First-principles data

Calculations on IrAsTe (No. 29) (-0.75% [010] uniaxial strain) with DFT-r2SCAN yield a hole effective mass (harmonic mean over directions) of 0.342 m0, a median of the energy distribution of optical transitions of 3.745 eV, an E(ε) − E(0) of 1.063 meV per atom and an axial stress under uniaxial loading (tensile positive) of -2.256 GPa.
With PBEsol+D3(BJ), we obtain for BeCd4Se5 (No. 82) a hole effective mass (harmonic mean over directions) of 0.226 m0.
With DFT (LDA), we obtain for HfPtS4 (No. 1) (remark: doubtful) a hole effective mass (harmonic mean over directions) of 1.010 m0.
With DFT-PBEsol, we obtain for Ca2ZrSnO6 (No. 25) (in the unit cell of Pb2ZrSnO6) (remark: doubtful) a hole effective mass (harmonic mean over directions) of 1.602 m0.
With BEEF-vdW, we obtain for NaAuSe (No. 63) a hole effective mass (harmonic mean over directions) of 0.797 m0, a Voigt–Reuss–Hill shear modulus of 7.16 GPa, a Young's modulus E in the Hill approximation of 19.04 GPa, a ν_VRH of 0.330 and a speed of sound (longitudinal, polycrystalline) of 2.134 km s⁻¹.
With r2SCAN+D3(BJ), we obtain for C10H10O4S2 (No. 2) (at 6 GPa) a hole effective mass (harmonic mean over directions) of 1.051 m0.
With LDA (VWN), we obtain for molybdenum ditelluride (MoTe2) (No. 187) (at 2 GPa) a hole effective mass (harmonic mean over directions) of 2.009 m0.
Calculations on silicon diselenide (SiSe2) (No. 164) ((0001) biaxial strain, ε = +2.25%) with TASK (remark: doubtful) yield a hole effective mass (harmonic mean over directions) of 1.038 m0.
Calculations on MgZn3SeTe3 (No. 156) with PBEsol+D3(BJ) yield a hole effective mass (harmonic mean over directions) of 0.244 m0.
With GFN1-xTB (tight binding), we obtain for W3MoS8 (No. 44) (remark: doubtful: it relaxed to a cell whose proportions differ from the given one's by over 8%) a hole effective mass (harmonic mean over directions) of 0.753 m0.
With DFT (LDA), we obtain for C2N4O4Se3 (No. 15) (remark: doubtful) a hole effective mass (harmonic mean over directions) of 3.086 m0.
With r2SCAN+rVV10, we obtain for C10H14O4Pt (No. 2) (remark: doubtful) a hole effective mass (harmonic mean over directions) of 2.174 m0.
With DFT (LDA), we obtain for germanium(IV) bromide (GeBr4) (No. 15) (at 8 GPa) a hole effective mass (harmonic mean over directions) of 0.547 m0.
With MS2, we obtain for trigonal Se (P3121) (+1.5% uniaxial strain along [11-20]) (remark: doubtful) a hole effective mass (harmonic mean over directions) of 0.422 m0. Experimentally, unstrained Se (trigonal, P3121) has a hole mass of 1.4 m_e (density-of-states).
With optB88-vdW, we obtain for CH4N2Te (No. 18) a hole effective mass (harmonic mean over directions) of 0.924 m0.
Calculations on BaSrTl4Te4 (No. 10) with DFT (LDA) yield a hole effective mass (harmonic mean over directions) of 0.298 m0.